Calculated properties

Compound  Space group  System  Functional  Remark  Result
delafossite ScCuO<sub>2</sub>  R-3m, no. 166  (11-20) face, 9.6 Å thick film  GGA-PBEsol  -  ionization energy 4.31 eV
Ti<sub>3</sub>Rh<sub>4</sub>Au  R-3m, no. 166  (10-10) face, 5.0 Å thick film  WC  doubtful: it includes the strain energy of another functional's geometry  surface energy 2.24 J/m2
Au<sub>3</sub>Zn<sub>2</sub>Cu<sub>6</sub>  C2/m, no. 12  -  r2SCAN meta-GGA  -  density 12.29 g/cm³; mean distance to the nearest neighbour 2.639 Å; lattice constant a 8.493 Å; lattice constant b 3.727 Å; lattice constant c 9.749 Å; β of the conventional cell 105.1 °
Hf<sub>6</sub>InSb  Pm-3, no. 200  Sn at the Sb position, site fraction 1/4  HSE06 hybrid DFT  -  density of states within about 0.4 eV of the Fermi level 0.827 states/eV per atom